Q: What does transition-state theory on r²SCAN+rVV10 give for MoOCl4 adsorbed on a full inhibitor layer of bis(dimethylamino)dimethylsilane (bound by SiMe2(NMe2)2 → SiC4H12N* + C2H6N*; 1.3 per nm²), less one molecule per cell, on bare W(110) slab (A = 1.48 nm² per cell) (remark: not checked against measurements; with estimated vibrations)?
A: The Arrhenius desorption activation energy of the intact molecule at 400 °C is 5.94 eV, the base-10 logarithm of the Arrhenius A factor for non-dissociative desorption in s⁻¹ at 400 °C is 18.0, the log10(k_des/s⁻¹) for molecular desorption at 250 °C is -39.3, the log10(k_des/s⁻¹) for molecular desorption at 400 °C is -26.5 and the log10(k_des/s⁻¹) for molecular desorption at 550 °C is -18.4.

Q: What does transition-state theory on ωB97M-V//r²SCAN+rVV10 give for bis(ethylcyclopentadienyl)ruthenium adsorbed on a full inhibitor layer of dichlorodimethylsilane (bound by SiMe2Cl2 + H* → SiC2H6Cl* + HCl; 2.8 per nm²), less one molecule per cell, on non-crystalline SiO2 with 4.1 surface OH groups per square nanometer (A = 1.45 nm² per cell) (remark: not checked against measurements; one patch of a glass that a learned potential made; the slab has a lower form; with estimated vibrations)?
A: The Arrhenius desorption activation energy of the intact molecule at 250 °C is 0.87 eV, the log10(k_des/s⁻¹) for molecular desorption at 150 °C is 7.8, the log10(k_des/s⁻¹) for molecular desorption at 250 °C is 9.8 and the log10(k_des/s⁻¹) for molecular desorption at 350 °C is 11.2.

Task: estimate the transition-state theory on r²SCAN+rVV10 result for AlCl3 adsorbed on a full inhibitor layer of (dimethylamino)trimethylsilane (bound by SiMe3(NMe2) → SiC5H14N* + ½ H2; 1.9 per nm²) on bare Ru(0001) slab (A = 1.57 nm² per cell) (remark: not checked against measurements; the inhibitors move aside, over an unknown barrier; with estimated vibrations).
Answer: Arrhenius desorption activation energy of the intact molecule at 250 °C 1.35 eV, base-10 logarithm of the Arrhenius A factor for non-dissociative desorption in s⁻¹ at 250 °C 16.5, log10(k_des/s⁻¹) for molecular desorption at 150 °C 0.4, log10(k_des/s⁻¹) for molecular desorption at 250 °C 3.5 and log10(k_des/s⁻¹) for molecular desorption at 350 °C 5.6

Task: estimate the transition-state theory on ωB97M-V//r²SCAN+rVV10 result for (cyclopentadienyl)tris(dimethylamido)hafnium adsorbed on a full inhibitor layer of butylphosphonic acid (bound by BuPO3H2 + OH* → PC4H10O3* + H2O; 3.3 per nm²) on non-crystalline HfO2 with 6.7 surface OH groups per square nanometer (A = 1.19 nm² per cell) (remark: not checked against measurements; one patch of a glass that a learned potential made; with estimated vibrations).
Answer: Arrhenius desorption activation energy of the intact molecule at 250 °C 0.86 eV, log10(k_des/s⁻¹) for molecular desorption at 150 °C 8.8, log10(k_des/s⁻¹) for molecular desorption at 250 °C 10.8 and log10(k_des/s⁻¹) for molecular desorption at 350 °C 12.1